Calculated properties

Task: estimate the DFT (r2SCAN) result for Lu3Be2Si4 in C2/m.
Answer: resistivity times mean free path along worst axis 26.5 ×10⁻¹⁶ Ω m²